Calculated properties

Calculations on a defect pair of a C substitutional on Al and an Y substitutional on Al (C_Al–Y_Al) in alpha-aluminium oxide (space group R3̄c) (charge +2, spin 1/2, about C1 symmetry, nucleus: O with 4 Al at 1.88 to 2.05 Å, 2.34 Å from the atom with the most spin) with hybrid DFT (HSE06) yield a spin-up minus spin-down p occupation in the atom's PAW sphere of 0.198 electrons.
With hybrid DFT (HSE06), we obtain for a defect pair of a Sn substitutional on Hf and a W substitutional on Hf (Sn_Hf–W_Hf) in baddeleyite-type hafnium dioxide (charge -1, spin 1/2, about C1 symmetry, nucleus: O with 2 Hf at 2.01 to 2.10 Å and 1 Sn at 2.06 Å, 4.61 Å from the atom with the most spin) (remark: this charge is never the stable one; may be spin-contaminated) a spin-up minus spin-down p occupation in the atom's PAW sphere of -0.039 electrons.
Calculations on a defect pair of a C substitutional on O and a F substitutional on O (C_O–F_O) in HfZrO₄ (hafnium zirconate) (space group Pc) (polar orthorhombic phase, Hf and Zr in alternate (001) planes, charge 0, spin 1/2, on the O site with 1 Hf and 2 Zr at a mean 2.11 Å and the O site with 2 Hf and 2 Zr at a mean 2.19 Å, about C1 symmetry, nucleus: O with 2 Hf at 2.12 to 2.23 Å and 2 Zr at 2.15 to 2.27 Å, 2.55 Å from the atom with the most spin) with hybrid DFT (HSE06) (remark: this charge is never the stable one) yield a spin-up minus spin-down p occupation in the atom's PAW sphere of 0.039 electrons.
Calculations on a defect pair of a B substitutional on Al and a Ge substitutional on Al (B_Al–Ge_Al) in wurtzite aluminium nitride (charge 0, spin 1/2, about C1 symmetry, nucleus: N with 3 Al at 1.85 to 1.89 Å and 1 Ge at 2.03 Å, 2.03 Å from the atom with the most spin) with hybrid DFT (HSE06) (remark: this charge is never the stable one) yield a spin-up minus spin-down p occupation in the atom's PAW sphere of 0.104 electrons.